First-principles data

[r2SCAN meta-GGA] CaCo2Ni3 (Cmmm, No. 65): total magnetic moment per atom = 0.84 μ_B/atom
[r2SCAN+rVV10] Cd5TeS4 (I-4, No. 82): total magnetic moment per atom = 0.00 μ_B/atom
[r2SCAN meta-GGA] Fe5Ga3Ge2 (Cmcm, No. 63): total magnetic moment per atom = 0.00 μ_B/atom
[r2SCAN+rVV10] CsSmMnSe3 (Cmcm, No. 63) (remark: 4f moments left out): total magnetic moment per atom = 0.00 μ_B/atom
[r2SCAN meta-GGA] Nb6PtIn (Pm-3, No. 200): total magnetic moment per atom = 0.00 μ_B/atom
[r2SCAN+rVV10] SnI2Br2 (C2/c, No. 15): total magnetic moment per atom = 0.00 μ_B/atom
[r2SCAN meta-GGA] HfZr2Rh3 (P-3m1, No. 164): total magnetic moment per atom = 0.00 μ_B/atom
[r2SCAN meta-GGA] K2Cu(CO3)2 (Fdd2, No. 43): total magnetic moment per atom = 0.09 μ_B/atom
[optB86b-vdW] YC (C2/m): total magnetic moment per atom = 0.00 μ_B/atom
[r2SCAN+rVV10] AgPS3 (C2/m): total magnetic moment per atom = 0.00 μ_B/atom
[r2SCAN+rVV10] Na2GeS3 (P21/c, No. 14): total magnetic moment per atom = 0.00 μ_B/atom
[HSE06 hybrid DFT] CdGaSbTe (R3m, No. 160): total magnetic moment per atom = 0.00 μ_B/atom